Computed values

Crystal & System & Method & Remark & Initial-state Zn 1s binding-energy shift (relative to its element's mean in the defect-free film) [eV] & Initial-state Zn 1s binding-energy shift (relative to the same atom without the defect) [eV] \\
\hline
amorphous Ga-Zn oxide (Ga:Zn = 1:5) & Zn atom (bonded to 4 O; 3.42 Å from the defect) at interstitial H (charge -1; as H on metal; nearest metals Zn at 1.5 Å, Zn at 2.0 Å, Zn at 2.7 Å, Zn at 2.8 Å and Zn at 3.0 Å) & r²SCAN & not checked against measurements; a learned potential made the glass; usually not the lowest form at this charge; without the cell's charged background, about 0.2 eV higher per unit of positive charge; with the core hole its sign may differ & 0.01 & -0.25 \\
amorphous In-Ga-Zn oxide (In:Ga:Zn = 2:1:2) & Zn atom (bonded to 4 O; 3.94 Å from the defect) at an O vacancy holding one H (charge -1; as H on metal; the missing O was bonded to 1 In, 1 Ga and 1 Zn; nearest metals Ga at 1.5 Å, Zn at 1.9 Å, In at 2.0 Å, Zn at 3.4 Å and Zn at 3.7 Å) & r²SCAN & not checked against measurements; a learned potential made the glass; it may ionize in a larger cell; metals trap two of the electrons, and in HSE06 such forms are almost never as stable as charge +1; without the cell's charged background, about 0.2 eV higher per unit of positive charge; with the core hole its sign may differ & 0.34 & -0.13 \\
amorphous In-Ga-Zn oxide (In:Ga:Zn = 1:1:2) & Zn atom (bonded to 4 O and 1 H; to 4 O without the defect; 1.85 Å from the defect) at an O vacancy holding two H (charge 0; as two H on metals; the missing O was bonded to 1 Ga and 2 Zn; nearest metals Ga at 1.9 Å, Zn at 1.9 Å, Zn at 2.1 Å, Zn at 3.1 Å and Ga at 3.3 Å) & r²SCAN & not checked against measurements; a learned potential made the glass; with the core hole its sign may differ & -0.12 & -0.08 \\
non-crystalline In-Zn oxide of metal composition In:Zn = 5:1 & Zn atom (neighbours O at 1.89, 2.02, 2.03 and 2.05 Å; nearest metal In at 2.77 Å; 1.33 Å from the defect) at an O vacancy (charge +2; the missing O was bonded to 3 In and 1 Zn; nearest metals Zn at 1.3 Å, In at 2.3 Å, In at 2.4 Å, In at 2.9 Å and Zn at 3.2 Å) & r²SCAN & not checked against measurements; a learned potential made the glass; includes a lasting rearrangement of the glass; without the cell's charged background, about 0.2 eV higher per unit of positive charge; with the core hole its sign may differ & 0.85 & 0.81 \\
a-InGaZnO (In:Ga:Zn = 1:3:6) & Zn atom (bonded to 4 O; 4.00 Å from the defect) at interstitial H (charge +1; as a hydroxyl; nearest metals Zn at 2.5 Å, Zn at 2.5 Å, Zn at 2.6 Å, Ga at 3.1 Å and In at 3.6 Å) & r²SCAN & not checked against measurements; a learned potential made the glass; includes a lasting rearrangement of the glass; without the cell's charged background, about 0.2 eV higher per unit of positive charge; with the core hole its sign may differ & -0.37 & -0.09 \\
non-crystalline Ga-Zn oxide of metal composition Ga:Zn = 2:1 & Zn atom (with a share of the trapped electrons; neighbours O at 2.10, 2.12 and 2.14 Å; nearest metal Ga at 2.43 Å; 4.0 Å from the defect) at interstitial H (charge -1; as a hydroxyl; nearest metals Ga at 2.4 Å, Zn at 2.7 Å, Ga at 2.8 Å, Ga at 3.0 Å and Ga at 3.0 Å) & r²SCAN & not checked against measurements; a learned potential made the glass; metals trap two of the electrons; without the cell's charged background, about 0.2 eV higher per unit of positive charge; with the core hole its sign may differ & 0.65 & 0.50 \\
amorphous In-Zn oxide (In:Zn = 1:1) & Zn atom (bonded to 4 O; 3.67 Å from the defect) at an O vacancy holding one H (charge -1; as H on metal; the missing O was bonded to 1 In and 2 Zn; nearest metals Zn at 1.8 Å, In at 2.4 Å, Zn at 2.4 Å, In at 3.4 Å and Zn at 3.7 Å) & r²SCAN & not checked against measurements; a learned potential made the glass; it may ionize in a larger cell; metals trap two of the electrons, and in HSE06 such forms are almost never as stable as charge +1; without the cell's charged background, about 0.2 eV higher per unit of positive charge; with the core hole its sign may differ & -0.14 & -0.31 \\
non-crystalline In-Zn oxide of metal composition In:Zn = 1:5 & Zn atom (bonded to 4 O; to 5 O without the defect; 2.29 Å from the defect) at interstitial H (charge -1; as a hydroxyl; nearest metals Zn at 2.3 Å, Zn at 2.3 Å, Zn at 2.5 Å, Zn at 2.5 Å and In at 2.6 Å) & r²SCAN & not checked against measurements; a learned potential made the glass; it may ionize in a larger cell; metals trap two of the electrons, and in HSE06 such forms are almost never as stable as charge +1; without the cell's charged background, about 0.2 eV higher per unit of positive charge; with the core hole its sign may differ & -0.10 & 0.18 \\
a-InGaZnO (In:Ga:Zn = 1:2:1) & Zn atom (bonded to 4 O; 2.99 Å from the defect) at an O vacancy holding one H (charge +1; as H on metal; the missing O was bonded to 2 In and 1 Ga; nearest metals Ga at 1.9 Å, In at 2.3 Å, In at 2.3 Å, Zn at 3.0 Å and In at 3.7 Å) & r²SCAN & not checked against measurements; a learned potential made the glass; without the cell's charged background, about 0.2 eV higher per unit of positive charge; with the core hole its sign may differ & 0.03 & 0.10 \\
non-crystalline Ga-Zn oxide of metal composition Ga:Zn = 1:2 & Zn atom (bonded to 3 O; 2.13 Å from the defect) at an O vacancy holding two H (charge +2; as one H on metal and a hydroxyl; the missing O was bonded to 4 Zn; nearest metals Zn at 1.8 Å, Zn at 1.9 Å, Zn at 2.1 Å, Zn at 2.4 Å and Zn at 3.4 Å) & r²SCAN & not checked against measurements; a learned potential made the glass; without the cell's charged background, about 0.2 eV higher per unit of positive charge; with the core hole its sign may differ & 0.97 & 0.04 \\
a-InGaZnO (In:Ga:Zn = 1:1:4) & Zn atom (bonded to 4 O; 3.87 Å from the defect) at an O vacancy holding two H (charge 0; as two H on metals; the missing O was bonded to 2 In and 2 Zn; nearest metals In at 2.0 Å, Zn at 2.1 Å, Zn at 2.2 Å, In at 2.9 Å and Ga at 3.1 Å) & r²SCAN & not checked against measurements; a learned potential made the glass; with the core hole its sign may differ & 0.47 & 0.06 \\
a-InGaZnO (In:Ga:Zn = 5:1:3) & Zn atom (bonded to 3 O and 1 H; to 4 O without the defect; 1.73 Å from the defect) at an O vacancy holding one H (charge +1; as H on metal; the missing O was bonded to 2 In and 2 Zn; nearest metals Zn at 1.9 Å, Zn at 2.0 Å, In at 2.2 Å, In at 2.4 Å and Ga at 3.3 Å) & r²SCAN & not checked against measurements; a learned potential made the glass; without the cell's charged background, about 0.2 eV higher per unit of positive charge; with the core hole its sign may differ & 0.68 & 0.47 \\
non-crystalline In-Zn oxide of metal composition In:Zn = 1:2 & Zn atom (bonded to 3 O and 1 H; to 3 O without the defect; 1.70 Å from the defect) at an O vacancy holding one H (charge +1; as H on metal; the missing O was bonded to 1 In and 3 Zn; nearest metals Zn at 1.9 Å, Zn at 2.0 Å, In at 2.3 Å, Zn at 2.6 Å and Zn at 3.4 Å) & r²SCAN & not checked against measurements; a learned potential made the glass; without the cell's charged background, about 0.2 eV higher per unit of positive charge; with the core hole its sign may differ & 0.71 & 0.04 \\
low-density amorphous InGaZnO4 (5.53 g/cm³) & Zn atom (bonded to 3 O; to 4 O without the defect; 1.69 Å from the defect) at an O vacancy with one H 2.7 Å away (charge -1; as H on metal; the missing O was bonded to 2 In and 1 Zn; the metals nearest to the vacant site are Zn at 1.7 Å, In at 1.7 Å, In at 2.3 Å, Zn at 3.2 Å and In at 3.3 Å) & r²SCAN & not checked against measurements; a learned potential made the glass; metals trap two of the electrons, and in HSE06 such forms are almost never as stable as charge +1; without the cell's charged background, about 0.2 eV higher per unit of positive charge; with the core hole its sign may differ & 0.67 & 0.63 \\
amorphous In-Zn oxide (In:Zn = 1:3) & Zn atom (neighbours O at 1.90, 2.01 and 2.05 Å; H at 1.62 Å; nearest metal Zn at 2.97 Å; 1.62 Å from the defect) at an O vacancy holding one H (charge -1; as H on metal; the missing O was bonded to 2 In and 1 Zn; nearest metals Zn at 1.9 Å, In at 2.1 Å, In at 2.2 Å, Zn at 2.6 Å and Zn at 2.9 Å) & r²SCAN & not checked against measurements; a learned potential made the glass; it may ionize in a larger cell; metals trap two of the electrons, and in HSE06 such forms are almost never as stable as charge +1; without the cell's charged background, about 0.2 eV higher per unit of positive charge; with the core hole its sign may differ & 0.37 & 0.80 \\
a-InGaZnO (In:Ga:Zn = 1:3:2) & Zn atom (bonded to 5 O; 3.34 Å from the defect) at an O vacancy holding one H (charge +1; as H on metal; the missing O was bonded to 2 Ga and 1 Zn; nearest metals Ga at 1.8 Å, Ga at 1.9 Å, Zn at 2.2 Å, Ga at 2.9 Å and Zn at 3.4 Å) & r²SCAN & not checked against measurements; a learned potential made the glass; without the cell's charged background, about 0.2 eV higher per unit of positive charge; with the core hole its sign may differ & -0.06 & -0.20 \\
a-InGaZnO (In:Ga:Zn = 3:2:1) & Zn atom (bonded to 4 O; 3.71 Å from the defect) at an O vacancy with one H 2.8 Å away (charge -1; as H on metal; the missing O was bonded to 4 In; the metals nearest to the vacant site are In at 1.7 Å, In at 2.0 Å, In at 2.2 Å, In at 2.4 Å and Ga at 3.4 Å) & r²SCAN & not checked against measurements; a learned potential made the glass; it may ionize in a larger cell; metals trap two of the electrons, and in HSE06 such forms are almost never as stable as charge +1; without the cell's charged background, about 0.2 eV higher per unit of positive charge; with the core hole its sign may differ & 0.12 & 0.04 \\
non-crystalline Ga-Zn oxide of metal composition Ga:Zn = 5:1 & Zn atom (with a share of the trapped electrons; neighbours O at 1.96, 2.00 and 2.09 Å; nearest metal Ga at 2.45 Å; 3.05 Å from the defect) at interstitial H (charge -1; as a hydroxyl; nearest metals Ga at 2.3 Å, Ga at 2.6 Å, Ga at 2.7 Å, Zn at 3.0 Å and Ga at 3.2 Å) & r²SCAN & not checked against measurements; a learned potential made the glass; metals trap two of the electrons; includes a lasting rearrangement of the glass; without the cell's charged background, about 0.2 eV higher per unit of positive charge; with the core hole its sign may differ & 0.75 & 0.85 \\
amorphous In-Ga-Zn oxide (In:Ga:Zn = 10:1:1) & Zn atom (bonded to 5 O; to 4 O without the defect; 2.74 Å from the defect) at interstitial H (charge -1; as a hydroxyl; nearest metals Ga at 2.7 Å, Zn at 2.7 Å, In at 2.8 Å, In at 3.0 Å and In at 3.2 Å) & r²SCAN & not checked against measurements; a learned potential made the glass; it may ionize in a larger cell; metals trap two of the electrons, and in HSE06 such forms are almost never as stable as charge +1; includes a lasting rearrangement of the glass; without the cell's charged background, about 0.2 eV higher per unit of positive charge; with the core hole its sign may differ & -0.05 & -0.39 \\
a-InGaZnO (In:Ga:Zn = 5:1:6) & Zn atom (bonded to 4 O; 3.05 Å from the defect) at an O vacancy holding one H (charge +1; as H on metal; the missing O was bonded to 2 In and 2 Zn; nearest metals Zn at 1.7 Å, In at 2.0 Å, In at 2.6 Å, Zn at 2.8 Å and Zn at 3.0 Å) & r²SCAN & not checked against measurements; a learned potential made the glass; without the cell's charged background, about 0.2 eV higher per unit of positive charge; with the core hole its sign may differ & 0.14 & 0.15 \\
amorphous In-Ga-Zn oxide (In:Ga:Zn = 4:1:1) & Zn atom (bonded to 4 O; 2.95 Å from the defect) at an O vacancy with one H 3.2 Å away (charge -1; as H on metal; the missing O was bonded to 2 In, 1 Ga and 1 Zn; the metals nearest to the vacant site are Ga at 1.5 Å, In at 1.9 Å, In at 2.1 Å, Ga at 3.7 Å and In at 3.8 Å) & r²SCAN & not checked against measurements; a learned potential made the glass; it may ionize in a larger cell; metals trap two of the electrons, and in HSE06 such forms are almost never as stable as charge +1; includes a lasting rearrangement of the glass; without the cell's charged background, about 0.2 eV higher per unit of positive charge; with the core hole its sign may differ & -0.46 & -0.26 \\
a-InGaZnO (In:Ga:Zn = 4:2:3) & Zn atom (neighbours O at 1.92, 2.00 and 2.06 Å; H at 1.64 Å; nearest metal Zn at 2.98 Å; 1.64 Å from the defect) at an O vacancy holding one H (charge -1; as H on metal; the missing O was bonded to 2 In and 2 Zn; nearest metals In at 1.7 Å, In at 2.1 Å, Zn at 2.3 Å, Zn at 2.3 Å and In at 3.2 Å) & r²SCAN & not checked against measurements; a learned potential made the glass; metals trap two of the electrons, and in HSE06 such forms are almost never as stable as charge +1; without the cell's charged background, about 0.2 eV higher per unit of positive charge; with the core hole its sign may differ & 0.36 & 0.05 \\
amorphous In-Zn oxide (In:Zn = 2:1) & Zn atom (bonded to 4 O; 3.14 Å from the defect) at interstitial H (charge -1; as H on metal; nearest metals Zn at 2.0 Å, In at 2.0 Å, Zn at 2.0 Å, Zn at 2.3 Å and Zn at 3.1 Å) & r²SCAN & not checked against measurements; a learned potential made the glass; it may ionize in a larger cell; usually not the lowest form at this charge; without the cell's charged background, about 0.2 eV higher per unit of positive charge; with the core hole its sign may differ & 0.17 & 0.02 \\
non-crystalline Ga-Zn oxide of metal composition Ga:Zn = 1:1 & Zn atom (bonded to 4 O; 2.88 Å from the defect) at an O vacancy holding one H (charge +1; as H on metal; the missing O was bonded to 1 Ga and 2 Zn; nearest metals Ga at 1.7 Å, Zn at 2.0 Å, Zn at 2.2 Å, Zn at 2.9 Å and Zn at 3.8 Å) & r²SCAN & not checked against measurements; a learned potential made the glass; without the cell's charged background, about 0.2 eV higher per unit of positive charge; with the core hole its sign may differ & 0.30 & 0.19 \\
a-InGaZnO (In:Ga:Zn = 2:3:1) & Zn atom (bonded to 4 O; 2.97 Å from the defect) at an O vacancy (charge +2; the missing O was bonded to 2 In and 1 Ga; nearest metals In at 1.7 Å, Ga at 2.1 Å, In at 2.5 Å, Ga at 2.8 Å and Zn at 3.0 Å) & r²SCAN & not checked against measurements; a learned potential made the glass; includes a lasting rearrangement of the glass; without the cell's charged background, about 0.2 eV higher per unit of positive charge; with the core hole its sign may differ & 0.85 & 0.71 \\
amorphous In-Ga-Zn oxide (In:Ga:Zn = 2:1:3) & Zn atom (neighbours O at 1.92, 1.96 and 1.99 Å; H at 1.65 Å; nearest metal Zn at 2.59 Å; 1.65 Å from the defect) at interstitial H (charge -1; as H on metal; nearest metals Zn at 1.6 Å, Zn at 1.7 Å, Ga at 2.5 Å, Zn at 2.5 Å and Ga at 3.0 Å) & r²SCAN & not checked against measurements; a learned potential made the glass; usually not the lowest form at this charge; without the cell's charged background, about 0.2 eV higher per unit of positive charge; with the core hole its sign may differ & 0.72 & 0.44 \\